Simulation summary

r2SCAN gives MoLaO$_{5}$ [P-1, #2] an energy of formation of -2.6 eV per atom. r2SCAN gives Nb$_{2}$Lu$_{6}$C$_{7}$ [Fm-3m, #225] an energy of formation of -0.5 eV per atom. r2SCAN+rVV10 predicts that Ta2CS2 [P-3c1] has an energy of formation of -1.1 eV per atom. r2SCAN+rVV10 predicts that InNi$_{2}$Si$_{2}$ [I4/mmm, #139] has an energy of formation of -0.1 eV per atom. As measured, Al4Mn (phase not stated) has a formation enthalpy of -20.6 kcal/mol (298 K). r2SCAN predicts that Al$_{4}$Mn [Im-3m, #229] has an energy of formation of 0.0 eV per atom. HSE06 gives Tl$_{2}$Si$_{2}$O$_{7}$ [C2/m, #12] an energy of formation of -1.8 eV per atom. r2SCAN gives Sn$_{6}$PrLa [Amm2, #38] an energy of formation of -0.6 eV per atom. As measured, Ca3(PO4)2 (whitlockite, R3c) has a formation enthalpy of -986.2 kcal/mol (298 K). HSEsol predicts that tuite (tricalcium phosphate) has an energy of formation of -3.1 eV per atom. r2SCAN gives LuLaSi$_{2}$Se$_{6}$ [R3, #146] an energy of formation of -1.3 eV per atom. r2SCAN+rVV10 gives indium(I) sulfide [R-3m, #166] an energy of formation of -0.4 eV per atom. r2SCAN+rVV10 gives AgThCsPo$_{3}$ [P2$_{1}$/m, #11] an energy of formation of -0.9 eV per atom. r2SCAN+rVV10 predicts that SnHgAg$_{2}$Te$_{4}$ [P3m1, #156] has an energy of formation of -0.1 eV per atom.